At the r2SCAN level, Al₅Cu₇Zr [Imm2] shows an average Bader charge of Zr of 1.44 e, an average Bader charge of Cu of -0.89 e and an average Bader charge of Al of 0.96 e.